Calculated properties

Within DFT (PBE), a (010)-oriented surface of SnZnHf4 (C2/m) (3.6 Å thick film) (remark: doubtful: it includes the strain energy of another functional's geometry) is found to have a surface formation energy of 1.69 J m⁻². A (0001)-oriented surface of HfC (P6_3/mmc) (11.6 Å thick film) was studied in DFT (PBE), where its surface formation energy equals 1.62 J m⁻². In the lab, HfC (phase not stated) shows a mean surface energy of 1.825 J/m² (1773 K, multiphase equilibrium). A (111)-oriented surface of awaruite (Ni3Fe) (8.1 Å thick film) was studied in DFT (PBEsol), where its surface formation energy equals 2.38 J m⁻². Within vdW-DF, a (010)-oriented surface of AlGaSe3 (Cm) (3.8 Å thick film) (remark: doubtful: it includes the strain energy of another functional's geometry) is found to have a surface formation energy of 0.23 J m⁻². Within r2SCAN meta-GGA, a (100)-oriented surface of NiFe2 (C2/m) (6.1 Å thick film) (remark: doubtful: it includes the strain energy of another functional's geometry) is found to have a surface formation energy of 2.16 J m⁻². A (11-20)-oriented surface of ordered In0.2Ga0.8Sb (R3m) (8.9 Å thick film) was studied in DFT (PBE), where its surface formation energy equals 0.38 J m⁻². A (0001)-oriented surface of C40 VSi2 (10.6 Å thick film) was studied in DFT (PBE), where its surface formation energy equals 2.09 J m⁻². The (100) surface of MnCoSi (Pnma) (11.2 Å film) was studied in BLYP (remark: doubtful: it includes the strain energy of another functional's geometry), where its surface formation energy equals 1.81 J m⁻².